Q: What does HSE06 hybrid DFT give for LaN (R3m, #160)?
A: The computed lowest direct bandgap is 1.66 eV.

Q: What does HSEsol give for Na2BiTi2TaO3F12 (Cc)?
A: The computed band gap including spin-orbit coupling is 5.11 eV, the D_calc is 4.45 g/cc and the energy above the convex hull of competing phases is 28 meV atom⁻¹.